With r2SCAN+rVV10, we obtain for the reaction PH3(g) → PH2* + H* (dissociative adsorption; PH2 goes to the Ga atom and H to the As atom) at two bonded surface atoms (bare Ga and bare As) on bare (110) face of GaAs with +1.5% strain parallel to the surface (1.39 nm² cell) a R(P-Ga) in the transition-state geometry, new bond of 2.37 Å, a R(H-As) in the transition-state geometry, new bond of 1.76 Å, a TS bond length of the P–H bond that is cleaved of 1.81 Å and a lower limit of the transition-state imaginary frequency of 872 cm^-1.